## Ca3GaO (space group Pm-3m), Si substituting for Ga, 1 in 7
PET-OMAD-S (machine-learned potential) results
substitutional energy: -0.46 eV

## Mo3As2P (space group No. 155)
RPA@r²SCAN results
energy of mixing ΔE_mix (reference states: MoP and MoAs, both in space group P-6m2): 19.68 meV/atom

## ordered Hf0.5Zr0.5V2 (space group No. 216), v_Hf⁰, relative to the pure elements, supercell of 24 atoms
r²SCAN+SOC results
remark: doubtful: it includes the strain energy of another functional's geometry
defect formation enthalpy ΔH_f: 2.98 eV

## CsBiN (space group C2/m)
vdW-DF3-opt2 results
density of states within about 0.2 eV of the Fermi energy: 0.558 states/eV per atom

## FeIr3 (space group No. 221), Mo_Fe, dopant: Mo, 11.1%
optB88-vdW results
density of states within about 0.4 eV of the Fermi energy: 1.118 states/eV per atom
spin polarization P close to the Fermi level: 13.93 %
net spin magnetization integrated over the cell: 24.1 μB
largest single-site spin moment (m_max): 2.634 μB

## Pt9Zn2Sn (space group No. 123), Ag_Pt (site 2 of 4), site fraction 1/18
DFT-PBEsol results
density of states within about 0.4 eV of the Fermi energy: 0.671 states/eV per atom

## BaSrTiRuO6 (space group No. 216)
PBEsol+SOC results
remark: doubtful: it includes the strain energy of another functional's geometry
energy of mixing ΔE_mix (reference states: Sr2TiRuO6 and Ba2TiRuO6, both in space group Fm-3m): 4.892 meV/atom

## Hf2VS4Te2 (space group C2/m)
rVV10 results
bulk modulus B: 27 GPa

## ReSTe (space group No. 2), ultrathin sheet, 2 layers thick
rVV10 results
energy of cleavage: 0.47 J/m²

## Y3AuZn2 (space group No. 164), (11-20) surface plane, 7.5-Å-thick slab
DFT-HSE06 results
calculated band gap: 0.00 eV

## Pd5Zn6 (space group No. 12), (110) surface plane, 10.5-Å-thick slab
HISS results
remark: doubtful: it includes the strain energy of another functional's geometry
surface energy γ: 1.23 J/m²

## Co2PtNiCu4 (space group P3m1), (11-20) surface, 6.4 Å film
optB88-vdW results
WF: 4.54 eV